Calculated properties

* ZrTiS2Se2, sheet, +0.5% uniaxial strain along a shortest lattice vector: DFT (PBEsol) strain energy E_s 0.055 meV/atom, uniaxial stress (tension positive) 0.306 N/m
* AgYO2 (space group P63/mmc), -0.5% biaxial strain in the (11-20) plane: PET-OMAD-S (machine-learned potential) strain energy E_s 0.674 meV/atom, mean in-plane normal stress in the tension-positive convention -1.312 GPa
* ordered Hf₀.₅Ti₀.₅O₂ (space group P2₁), uniaxial [001] strain of +1%: r2SCAN meta-GGA strain energy E_s 0.639 meV/atom, uniaxial stress (+ tensile, − compressive) 2.362 GPa
* In₂Ga₄ScAlSe₁₂ (space group P1), (010) plane strained biaxially by -1.5%: DFT (PBE) (remark: doubtful: it includes the strain energy of another functional's geometry) strain energy E_s 5.609 meV/atom
* Te₂GeO₆ (space group P2₁/c), uniaxial [001] strain of +1%: DFT (PBEsol) strain energy E_s 0.103 meV/atom, uniaxial stress (+ tensile, − compressive) 0.334 GPa
* ordered Ta₀.₈Nb₀.₂N (space group Amm2), (001) plane strained biaxially by -3%: CHGNet 0.3.0 (machine-learned potential) strain energy E_s 27.91 meV/atom, mean in-plane normal stress in the tension-positive convention -13.64 GPa
* ordered W₀.₅Mo₀.₅O₃ (space group Fm3̄m), (001) plane strained biaxially by +1%: PBEsol+U strain energy E_s 3.686 meV/atom, mean in-plane normal stress in the tension-positive convention 5.407 GPa
* Ta₂O₅ (space group Pmm2), (001) plane strained biaxially by +2.4%: PET-OMat-S+D3(BJ) (machine-learned potential) strain energy E_s 17.29 meV/atom, mean in-plane normal stress in the tension-positive convention 9.283 GPa
* wolframite-type NiWO₄, uniaxial [001] strain of -0.75%: PET-OMat-S (machine-learned potential) strain energy E_s 0.430 meV/atom, uniaxial stress (+ tensile, − compressive) -1.669 GPa
* Ti7V (space group P-6m2), +2% biaxial strain in the (0001) plane, other dimensions held: MEAM (force field) strain energy E_s 10.45 meV/atom, mean in-plane normal stress in the tension-positive convention 4.702 GPa
* WMoN2 (space group P-3m1), +3% shear strain between [0001] and [1-100]: MACE-MPA-0 (machine-learned potential) strain energy E_s 5.962 meV/atom, τ_shear 6.396 GPa
* ordered Rb₀.₅K₀.₅CaF₃ (space group Fm3̄m), uniaxial [001] strain of +2%: DFT (PBE) strain energy E_s 2.094 meV/atom, uniaxial stress (+ tensile, − compressive) 1.737 GPa
* SnMgSiGeN4 (space group Cm), +2% biaxial strain in the (001) plane: r2SCAN meta-GGA strain energy E_s 7.727 meV/atom, mean in-plane normal stress in the tension-positive convention 5.062 GPa
* GaAlNP (space group P3m1), -3% uniaxial strain along [11-20]: DFT (PBE) strain energy E_s 5.536 meV/atom, uniaxial stress (+ tensile, − compressive) -4.063 GPa
* rock-salt AgCl (space group Fm-3m), +1% biaxial strain in the (001) plane: DFT-LDA strain energy E_s 0.925 meV/atom, mean in-plane normal stress in the tension-positive convention 0.824 GPa
* IrO2, sheet, +0.5% biaxial strain in its plane: MACE-MPA-0 (machine-learned potential) strain energy E_s 0.645 meV/atom, mean in-plane 2D stress (positive = tensile) 0.726 N/m
* ordered Cd₀.₅Zn₀.₅Ga₂O₄ (space group F4̄3m), +2.4% [110] uniaxial strain, lateral dimensions fixed: GFN1-xTB (tight binding) strain energy E_s 2.717 meV/atom, uniaxial stress (+ tensile, − compressive) 2.962 GPa
* La2SSe2 (space group P-6m2), -1.5% biaxial strain in the (10-10) plane: r2SCAN meta-GGA strain energy E_s 3.468 meV/atom, mean in-plane normal stress in the tension-positive convention -1.082 GPa
* K₄PtNiH₄ (space group P4/mmm), uniaxial [110] strain of -1%: DFT (PBEsol) strain energy E_s 0.309 meV/atom, uniaxial stress (+ tensile, − compressive) -0.429 GPa
* Pb2SbVO6 (space group Amm2), +2% uniaxial strain along [010], other dimensions held: MACE-MPA-0 (machine-learned potential) strain energy E_s 3.847 meV/atom, uniaxial stress (+ tensile, − compressive) 4.432 GPa
* AlN, applied [0001]–[11̄00] shear of +1.5%: AM05 strain energy E_s 0.829 meV/atom, τ_shear 1.693 GPa
* half-Heusler HfNiSn (space group F-43m), -3% uniaxial strain along [111]: DFT-LDA strain energy E_s 11.18 meV/atom, uniaxial stress (+ tensile, − compressive) -6.487 GPa
* CdZnO2 (space group R3m), +1.5% biaxial strain in the (10-10) plane: DFT (PBE) strain energy E_s 2.854 meV/atom, mean in-plane normal stress in the tension-positive convention 2.110 GPa
* SiGe3 (space group P-4m2), +1.2% biaxial strain in the (001) plane: Tersoff (force field) strain energy E_s 2.972 meV/atom, mean in-plane normal stress in the tension-positive convention 1.783 GPa